Simulation summary

We ran r²SCAN on Mg2(BO3)F in Pnma and found that its heat capacity per unit mass at constant volume and 298 K is 0.919 J/g·K.
When ordered Mg0.75Hg0.25O in Pmn2_1 is calculated with r²SCAN, the heat capacity per unit mass at constant volume and 298 K is 0.453 J/g·K.
When VF5 (vanadium pentafluoride) in P2_12_12_1 is calculated with r²SCAN+rVV10, the heat capacity per unit mass at constant volume and 298 K is 0.793 J/g·K.
We ran r²SCAN+rVV10 on C5H9NO2PbS in P21 and found that its heat capacity per unit mass at constant volume and 298 K is 0.545 J/g·K.